## Cd2Si2SbAs3 (space group No. 5)
r2SCAN results
κL along a at room temperature (BTE, r2SCAN): 5.67 W/m·K
κ_lat,b (300 K, BTE, r2SCAN): 5.46 W/m·K
c-axis κ_lat at room temperature from first-principles Boltzmann transport (r²SCAN): 6.22 W/m·K
Λ50 at room temperature (phonon BTE, r2SCAN): 217.6 nm
direction-averaged phonon thermal conductivity of the isotopically pure crystal at room temperature from the Boltzmann transport equation with r2SCAN: 5.78 W/m·K
four-phonon scattering fraction for heat-carrying modes at room temperature from the Boltzmann transport equation with r2SCAN: 14.0 %

## zircon-type LuVO4 (space group I41/amd)
r2SCAN results
κL along a at room temperature (BTE, r2SCAN): 6.42 W/m·K
κ_lat,b (300 K, BTE, r2SCAN): 6.42 W/m·K
c-axis κ_lat at room temperature from first-principles Boltzmann transport (r²SCAN): 7.70 W/m·K
Λ50 at room temperature (phonon BTE, r2SCAN): 27.3 nm
direction-averaged phonon thermal conductivity of the isotopically pure crystal at room temperature from the Boltzmann transport equation with r2SCAN: 6.85 W/m·K
four-phonon scattering fraction for heat-carrying modes at room temperature from the Boltzmann transport equation with r2SCAN: 6.5 %
expt.: thermal conductivity = 7.5 W/(m K) (single crystal, along a, undoped, approximate literature average), thermal conductivity = 8 W/(m K) (single crystal, along c, undoped, approximate literature average)